When dissociation of adsorbed CHCHCCHCCHCH into adsorbed CHCHCCHC and C<sub>2</sub>H<sub>2</sub> on Al/Cu-terminated η2-CuAl(001) (axis setting b < c < a) is calculated with rev-vdW-DF2, the r‡(C–C), breaking bond is 2.32 Å, the imaginary frequency of the transition state (magnitude, rigid slab) is 238 cm⁻¹, the Q<sub>ads</sub>^TS (Bader, net) is -3.82 e and the zero-point energy correction to the forward activation energy is -0.10 eV.
We ran rev-vdW-DF2 on the reaction CCHCHC* → CHCHC* + C* on Pt(111) and found that its r‡(C–C), breaking bond is 2.19 Å, its imaginary frequency of the transition state (magnitude, rigid slab) is 386 cm⁻¹, its Q<sub>ads</sub>^TS (Bader, net) is -0.41 e and its zero-point energy correction to the forward activation energy is -0.07 eV.